Simulation summary

[r²SCAN+rVV10] hydroxylated wurtzite ZnO(0001) (5.6 bridging OH/nm²), surface O atom (bonded to H and Zn; accepting an H bond from N, accepting an H bond from O; 0.6 Å above the adsorbate-free surface's top heavy atom; one of 2 alike) beside intact adsorbed NH3, areal coverage of 0.92 per square nanometer (remark: the slab has an unscreened polarization field; a bond of the surface opens): length of the O–H bond = 0.96 Å, length of the O–Zn bond = 1.93 Å, d(H···A) of the H-bond accepted from O = 1.98 Å, d(H···A) of the H-bond accepted from N = 1.85 Å